Simulation summary

According to r²SCAN, TlSe-type InGaTe2 (I4/mcm) has a lattice constant a of 8.544 Å and a lattice constant c of 6.785 Å.
At the HSE level, the (110) surface of CoPt2Pd2 (I4/mmm) (3.8 Å film) shows a calculated band gap of 0.0 eV.
According to r²SCAN, the P_N defect (site 2 of 8) in W2Mo5CrN8 (P3m1) (3.12% P) has a lattice constant a of 2.840 Å, a lattice constant c of 22.73 Å, a mean distance from the doped site to its 6 nearest neighbours of 2.267 Å and a change in volume per atom of 1.466 %.
At the BEEF-vdW level, Sb substituting for Sn in Ca3Ir4Sn4 (I-42m) (1 in 12) shows a substitution energy of -0.2 eV.
According to r²SCAN, Bi substituting for S in chalcopyrite CuGaS2 (I-42d) (1 in 16) has a substitution energy of 3.0 eV.
According to DFT-LDA, a sheet of SnGeSSe3 (P21/m) (1 layer) has an energy of formation of -0.2 eV per atom.
According to GGA-PBEsol, the Hf_La defect in La2Zn4GaAl3 (C222) (1 in 6) has a density of states within about 0.4 eV of the Fermi level of 0.289 states/eV per atom.
At the HISS+SOC level, the (001) surface of Sr2VN3 (C2/c) (12.2 Å film) shows an ionization potential of 4.7 eV.